First-principles data

r²SCAN on rescaled RPBE geometries gives the point defect S_i in Co (Fm-3m, cubic) (FM, p_H2S = p_H2 = 1 bar, compound phases excluded) (remark: not checked against measurements; this functional tends to overestimate metals' moments) a base-10 logarithm of the solid solubility of sulfur at 100 °C in atoms per matrix atom of -46.0, a base-10 logarithm of the solid solubility of sulfur at 400 °C in atoms per matrix atom of -26.8 and a base-10 logarithm of the solid solubility of sulfur at 800 °C in atoms per matrix atom of -17.8.